First-principles data

- half-Heusler IrSnTi: r2SCAN formation energy -0.67 eV per atom
- hexagonal Sn6V6Zr (P6/mmm): r2SCAN formation energy -0.24 eV per atom